First-principles data

Dy2Ti2O5S2 [I4/mmm] | BSE on r2SCAN | linear dichroism in O K-edge XAS: 0.62 Mb | Bethe-Salpeter exciton binding energy E_b of the first O 1s absorption peak: 0.4 eV
AlPSe2S2 [No. 5] | r2SCAN+rVV10 | bulk modulus B: 16 GPa
tin tungsten oxide Sn3WO6 [No. 173] | r2SCAN+rVV10 | formation energy per atom: -1.7 eV atom⁻¹
lanthanum telluride La4Te3 [No. 220] | r²SCAN | magnetic moment: 0.0 μ_B/atom
intermetallic Mg3Ag [No. 194] | r2SCAN, from the Fermi surface | average plasma frequency: 7.01 eV
indium aluminum nitride InAl3N4 [No. 8] | r²SCAN | modulus of elasticity in shear: 103 GPa | Young's modulus: 261 GPa
gadolinium rhenium carbide Gd2ReC2 [No. 62], (0 1 1) slab | r2SCAN+rVV10 | work function φ: 2.4 eV
hafnium nickel silicide Hf2Ni2Si3 [No. 12] | r²SCAN | magnetic moment: 0.0 μ_B/atom